DFT results

When TaWGe (tantalum tungsten germanide) (P-62m, #189) is calculated with r2SCAN, the incompressibility is 244 GPa.